Calculations on a molybdenum atom occupying a bismuth lattice site in rhombohedral Bi<sub>2</sub>Se<sub>3</sub> in R-3m with r2SCAN+rVV10 (remark: the spin is unsure) yield a local moment on the Mo atom (charge 0, in its PAW sphere) of 2.47 μB.